Computed values

## FeSe (space group R-3m)
DFT (PBEsol) results
density of states within about 0.4 eV of the Fermi level: 0.772 states/eV per atom
largest spin moment on one atom: 2.747 μB

## Re5 Si6 Sr5 (space group Cm)
DFT (PBEsol) results
density: 6.742 g/cm³
mean distance to the nearest neighbour: 2.593 Å
lattice constant a: 11.04 Å
lattice constant b: 12.49 Å
lattice constant c: 7.201 Å
β of the conventional cell: 130.3 °

## Mn2 O1 Te1 (space group P3m1)
hybrid DFT (HSE06) results
largest spin moment on one atom: 4.531 μB

## As5 Ga4 In2 Sb1 (space group P3m1), under uniaxial strain of -2% in the [11-20] direction
DFT (r2SCAN) results
mean transverse strain: 0.472 %

## cotunnite-type MgH<sub>2</sub>
HSE06@PBE results
calculated band gap: 2.90 eV

## As2 Ga3 P1 (space group Imm2)
DFT (r2SCAN) results
formation energy: -0.48 eV per atom

## Ga1 Ir2 Sb1 (space group P-6m2)
DFT (PBE) results
remark: without LO-TO splitting
highest zone-center phonon: 181 cm⁻¹

## O3 Sn1 Zn1 (space group R3m), (0001) biaxial strain, ε<sub>∥</sub> = +2.4%, ε<sub>⊥</sub> = 0
rev-vdW-DF2 results
energy relative to the unstrained cell: 13.51 meV/atom
mean in-plane stress, positive in tension: 7.396 GPa

## ordered PbSe<sub>0.5</sub>Te<sub>0.5</sub> (space group P3m1)
DFT (PBE) results
formation energy: -0.38 eV per atom

## Ba2 Eu1 Ge2 (space group P4<sub>3</sub>2<sub>1</sub>2)
PBE+U results
formation energy: -0.53 eV per atom

## MnFeCr4S8 (space group F-43m)
DFT (r2SCAN) results
remark: not the ground state
density of states within about 0.4 eV of the Fermi level: 0.238 states/eV per atom
spin polarisation near the Fermi level: -66.87 %
largest spin moment on one atom: 4.149 μB

## Au2 Ge1 In1 La2 (space group P3m1), under uniaxial strain of +2% in the [1-100] direction
DFT (r2SCAN) results
volume: 25.3 Å³ per atom